Simulation summary

Task: estimate the HSE06 on r²SCAN geometries result for a Zn atom (neighbours O at 1.92, 1.96, 1.97 and 2.10 Å; nearest metal Ga at 2.89 Å; 4.57 Å from the defect) at an O vacancy (charge +1; the missing O was bonded to 1 In and 2 Ga; nearest metals Ga at 1.7 Å, In at 2.7 Å, Ga at 2.9 Å, Ga at 3.0 Å and Zn at 3.1 Å) in amorphous In-Ga-Zn-O (In:Ga:Zn = 1:2:1) (remark: not checked against measurements; a learned potential made the glass; the isotropic part lacks core polarization; this form is never the stable one in HSE06).
Answer: isotropic HFCC of ⁶⁷Zn 9.6 MHz, smallest-magnitude principal value of the ⁶⁷Zn hyperfine tensor 8.9 MHz, ⁶⁷Zn hyperfine tensor eigenvalue of second-largest magnitude 9.1 MHz and ⁶⁷Zn hyperfine tensor eigenvalue of greatest magnitude 10.8 MHz